{"formula": "GaIn2P3", "sg": "I-4m2", "case": "under -1% of biaxial strain in the (001) plane (on the ordered crystal's own axes)", "xc": "GGA-PBEsol", "cell parameter a [angstrom]": 4.005, "unit cell dimension c [angstrom]": 17.45}
{"formula": "A15 AlMo3", "sg": "Pm-3n", "xc": "GGA-PBEsol", "cell parameter a [angstrom]": 4.923, "crystallographic density D_x [g cm⁻³]": 8.766, "avg. NN distance r_NN [angstrom]": 2.534, "mean Al–neighbor distance (12 nearest neighbors) [angstrom]": 2.752, "expt.": "a = 4.95 Å (A15), density = 8.2 g/cm³"}
{"formula": "Mo2S5Se3V2", "sg": "P3m1", "case": "substitutional As on the Se site (As_{Se}) (site 2 of 3), 11.1% As", "xc": "PBE+D3(BJ)", "cell parameter a [angstrom]": 3.201, "unit cell dimension c [angstrom]": 23.90, "average of the 3 shortest interatomic distances from the doping site [angstrom]": 2.545, "atomic volume change ΔΩ/Ω_0 [%]": -0.981}
{"formula": "ordered NbAs0.5P0.5", "sg": "Cm", "xc": "GGA-PBE", "cell parameter a [angstrom]": 12.07, "cell parameter along the b axis [angstrom]": 3.398, "unit cell dimension c [angstrom]": 6.841, "crystallographic density D_x [g cm⁻³]": 7.194, "avg. NN distance r_NN [angstrom]": 2.561, "conventional unit cell angle β [deg]": 106.3}
{"formula": "AgGaOS", "sg": "Pmm2", "case": "substitutional Cl on the S site (Cl_{S}), 25% Cl", "xc": "PBE+D3(BJ)", "cell parameter a [angstrom]": 3.290, "cell parameter along the b axis [angstrom]": 3.618, "unit cell dimension c [angstrom]": 5.879, "average of the 4 shortest interatomic distances from the doping site [angstrom]": 2.582, "atomic volume change ΔΩ/Ω_0 [%]": 1.409}
{"formula": "AsMoP3W", "sg": "Cm", "xc": "GGA-PBE", "cell parameter a [angstrom]": 8.677, "cell parameter along the b axis [angstrom]": 3.218, "unit cell dimension c [angstrom]": 7.564}
{"formula": "Ni2GeSi", "sg": "Pmc21", "xc": "GGA-PBEsol", "cell parameter a [angstrom]": 3.390, "cell parameter along the b axis [angstrom]": 5.641, "unit cell dimension c [angstrom]": 5.221, "crystallographic density D_x [g cm⁻³]": 7.256, "avg. NN distance r_NN [angstrom]": 2.292, "mean Ni–neighbor distance (10 nearest neighbors) [angstrom]": 2.505}
{"formula": "In4SSeTe2", "sg": "P3m1", "xc": "PBE+D3(BJ)", "cell parameter a [angstrom]": 4.140, "unit cell dimension c [angstrom]": 16.98}
{"formula": "germanium", "sg": "P-3m1", "case": "substitutional In dopant (In_{Ge}), under -2% of biaxial strain in the (0001) plane, 1 in 36", "xc": "GGA-PBE", "cell parameter a [angstrom]": 3.983}
{"formula": "Sc5InN6", "sg": "P2/m", "xc": "GGA-PBE", "cell parameter a [angstrom]": 5.568, "cell parameter along the b axis [angstrom]": 3.219, "unit cell dimension c [angstrom]": 7.863}
{"formula": "GaB5P3As3", "sg": "P3m1", "case": "Zn substituting for B (site 3 of 5), 1 in 15", "xc": "r2SCAN meta-GGA", "cell parameter a [angstrom]": 3.387, "unit cell dimension c [angstrom]": 17.24, "average of the 4 shortest interatomic distances from the doping site [angstrom]": 2.263, "atomic volume change ΔΩ/Ω_0 [%]": 2.745}
{"formula": "Ge3SSe3Sn", "sg": "Pm", "case": "substitutional Sb on the Se site (Sb_{Se}) (site 3 of 3), 16.7% Sb", "xc": "rev-vdW-DF2", "cell parameter a [angstrom]": 4.303, "cell parameter along the b axis [angstrom]": 3.943, "unit cell dimension c [angstrom]": 11.46, "average of the 3 shortest interatomic distances from the doping site [angstrom]": 2.888, "atomic volume change ΔΩ/Ω_0 [%]": 1.544}
{"formula": "NbS4W", "sg": "P-6m2", "xc": "PBE+D3(BJ)", "cell parameter a [angstrom]": 3.226, "unit cell dimension c [angstrom]": 12.01}
{"formula": "ReO3-type scandium fluoride", "case": "substitutional Zr on the Sc site (Zr_{Sc}), 1 in 8", "xc": "GGA-PBE", "cell parameter a [angstrom]": 4.087, "average of the 6 shortest interatomic distances from the doping site [angstrom]": 2.053, "atomic volume change ΔΩ/Ω_0 [%]": 1.897}
{"formula": "AlIn2N5Sc2", "sg": "Imm2", "case": "substitutional O on the N site (O_{N}) (next to 2 Al and 4 In), 20% O", "xc": "GGA-PBE", "cell parameter a [angstrom]": 3.184, "cell parameter along the b axis [angstrom]": 4.522, "unit cell dimension c [angstrom]": 16.75, "average of the 6 shortest interatomic distances from the doping site [angstrom]": 2.366, "atomic volume change ΔΩ/Ω_0 [%]": 3.997}
{"formula": "Ge2Si4Ta2Ti", "sg": "C2", "xc": "GGA-PBE", "cell parameter a [angstrom]": 4.837, "cell parameter along the b axis [angstrom]": 8.402, "unit cell dimension c [angstrom]": 6.670}